First-principles data

Compound	System	Theory	Remark	Result
Cu3Au(111) in contact with LaAlO3(11−20) (rhombohedral perovskite structure)	-	r²SCAN+rVV10 with HSE06 band edges	-	Schottky barrier height for electrons 1.76 eV
Rh(100)/Ba3In2O6(001) interface	-	r²SCAN+rVV10	this method failed a lab check: work of separation	work of separation per unit area 1.26 J/m^2
Al0.1875Ga0.8125N/AlN on GaN(0001)	-	HSE06 + SOC	this method failed a lab check: barrier for holes	valence-band edge of Al0.1875Ga0.8125N above that of AlN 0.355 eV
Na as an interstitial at the interface of SiO2 on Si0.75Ge0.25(001)	1.66×10¹⁴ per cm²	HSE06 hybrid DFT	energies inside the insulator are largely the cost of charging the slab; a lone dopant may differ; an idealized interface; this method failed its lab check	energy difference, bulk interstitial in Si0.75Ge0.25 minus principal interface site 2.08 eV; interfacial interstitial energy relative to the main interface site 0.00 eV
largely disordered LaW/a-HfSiO4, with 4.5 O/nm² at the interface	-	r2SCAN meta-GGA	a learned potential made the glass; this method failed its lab check	metal gate effective work function 3.614 eV
Ccce AuSn4(010) on P21/m TiS3(10-1)	-	r²SCAN+rVV10 with HSE06 band edges	this method failed a lab check: a barrier's change between two metals on one substrate	Schottky barrier height for electrons 0.26 eV; Schottky barrier height for holes 0.83 eV
Er(10-11)/Ba2ZnAs2(010) interface	-	r²SCAN+rVV10	this method failed a lab check: work of separation	work of separation per unit area 1.10 J/m^2
film of a-Ga0.9Sr0.1O1.45 on 4H-SiC	-	r²SCAN with hybrid band edges	a learned potential made the glass; this method failed a lab check: barrier for electrons	ΔEc (Ga0.9Sr0.1O1.45 relative to 4H-SiC) -0.902 eV